First-principles data

GAM predicts that Ta_Sc (next to 3 Al, 4 Cu, 1 Ir and 6 Sc) in Sc4IrCu2Al (space group R-3m, rhombohedral) (1/16 substitution) has a density of states within about 0.4 eV of the Fermi energy of 0.681 states/eV per atom.

SG4 gives Ce_Ni^{0} in CeNi2Si2 (space group I4/mmm, tetragonal) (supercell size: 25 atoms) (remark: doubtful: the result may have an error that comes from the set-up or the analysis) a density of states within about 0.4 eV of the Fermi energy of 1.315 states/eV per atom.

DFT (LDA) predicts that Zr2CoNiGe2 (space group Pmc2_1, orthorhombic) has a density of states within about 0.4 eV of the Fermi energy of 0.692 states/eV per atom.

mBEEF gives MoRu4Co3 (space group Cmm2) a density of states within about 0.4 eV of the Fermi energy of 0.933 states/eV per atom, a spin polarisation near the Fermi level of -5.96 % and a largest on-site spin moment of 1.362 Bohr magnetons.

DFT-PBEsol predicts that Vac_P^{0} (7-fold site) in Mg3Cu2Zn2P4 (space group P-3m1, trigonal) (supercell size: 33 atoms) has a density of states within about 0.4 eV of the Fermi energy of 0.164 states/eV per atom.

DFT-PBEsol predicts that Sn substituting for Al (site 1 of 3) in Rh6NiAl5 (space group Cmmm) (1 in 15) has a density of states within about 0.4 eV of the Fermi energy of 0.560 states/eV per atom, a spin polarisation near the Fermi level of -20.73 %, a total spin moment m_s of the cell of 1.83 Bohr magnetons and a largest on-site spin moment of 0.404 Bohr magnetons.

DFT-PBEsol predicts that Y_Ba in Ba2Ti6O13 (space group C2/m, monoclinic) (1/4 substitution) has a density of states within about 0.4 eV of the Fermi energy of 0.305 states/eV per atom.

r2SCAN-L gives Re_Cr in MoSi2-type Cr2Al (1/18 substitution) a density of states within about 0.4 eV of the Fermi energy of 0.748 states/eV per atom.